- PtRh₂Zr₅ (space group Fmmm), Au_Rh, 1 in 8: r²SCAN electronic density of states near the Fermi level (within about 0.4 eV) 1.019 states/eV per atom
- GaHf₆Sb₂ (space group P6̄2m), (101̄0) slab, 19.4 Å film: HSE (remark: doubtful: it includes the strain energy of another functional's geometry) surface energy σ 1.78 J m-2
- CNNbTa (space group P3m1), (112̄0) slab, 7.4 Å film: MACE-MPA-0 (machine-learned potential) surface energy σ 2.39 J m-2
- SSb₃Te₄Y₈ (space group R3̄m), W_Sb, 1 in 6: GGA-PBEsol substitution energy 5.55 eV
- Al₂CuHf₂Ni₃ (space group P3m1), (112̄0) slab, 8.2 Å film: HSE12s (remark: doubtful: it includes the strain energy of another functional's geometry) surface energy σ 2.15 J m-2
- Ag₈Cu (space group P1̄): r²SCAN formation energy from the elements 0.04 eV/atom
- Au₂Cd₃Ni (space group P4/mmm): SCAN electronic density of states near the Fermi level (within about 0.4 eV) 0.374 states/eV per atom
- BaSrZn2 (space group R3m), neutral Ba-on-Sr antisite, 28-atom cell, from the pure elements: MACE-MPA-0 (machine-learned potential) E_form 0.05 eV
- CsKS (space group P4/nmm), V_K⁰, 24-atom cell, from the pure elements: r2SCAN+D3(BJ)-ATM E_form 2.87 eV
- hexagonal B₂Nb, Au_Nb, 1 in 8: DFT-LDA (remark: doubtful: it includes the strain energy of another functional's geometry) substitution energy 5.91 eV
- BaSe₃ (space group Cmcm), (001) slab, 11.7 Å film: HSE valence band maximum below the vacuum level 5.05 eV
- NaAgF6 (space group R-3): B1WC computed largest energy gap near the Fermi level 3.281 eV, computed HOMO-LUMO energy gap ΔEHL 3.281 eV
- ordered MgAl₁.₅Ga₀.₅Te₄ (space group C2): r²SCAN CBM effective mass 0.45 m_0
- Fe₃Ni₂Pt₄ (space group C2/m): GGA-PBEsol electronic density of states near the Fermi level (within about 0.2 eV) 0.871 states/eV per atom, electron spin polarization in an energy window around EF -37.05 %, arithmetic mean of the Voigt and Reuss shear moduli 97.52 GPa, E_VRH 257.0 GPa, largest single-site spin moment (m_max) 3.032 μ_B, polycrystalline Poisson's ratio ν (Hill average) 0.318
- Ca3N2 (space group P-3m1), (11-20) surface, 9.6 Å film: HSE computed direct band gap 1.308 eV [expt.: bulk Ca3N2 (α, anti-bixbyite, Ia-3): band gap = 1.55 eV]
- AgAlBaGe₂ (space group I4̄m2), Ge_Al⁰, 25-atom cell, from the pure elements: r²SCAN E_form 0.56 eV
- La5Pd2Al (space group Fmmm), Pb substituting for Al, 1 in 4: MS1 electronic density of states near the Fermi level (within about 0.4 eV) 1.071 states/eV per atom
- Sc5Se4S (space group I4/m), (100) surface, 8.5 Å film: rMS-RPBEl electronic density of states near the Fermi level (within about 0.2 eV) 0.617 states/eV per atom
- BeCdGeO₄ (space group I4̄), B_Be, 1 in 5: GGA-PBEsol computed largest energy gap near the Fermi level 2.351 eV, computed HOMO-LUMO energy gap ΔEHL 0.000 eV
- Ag₂MgSe₂SnTe₂ (space group Fmm2): LAK (remark: doubtful: it includes the strain energy of another functional's geometry) formation energy from the elements -0.47 eV/atom
- Ag2HgGeSOTe2 (space group P1): HSE12 hole conductivity effective mass (directional harmonic mean) 0.207 m_0
- Al₅As₃In₂P₄ (space group R3m), P_Al⁰ (site 1 of 5), 42-atom cell, from the pure elements: HSE (remark: doubtful: it includes the strain energy of another functional's geometry) E_form 3.35 eV
- NTaTi (space group P3m1): r²SCAN electronic density of states near the Fermi level (within about 0.4 eV) 0.293 states/eV per atom
- Cs2RbInI4 (space group P2/m), Te substituting for I (next to 3 Cs, 1 In and 2 Rb), 1 in 16: GGA-PBEsol substitution energy 2.13 eV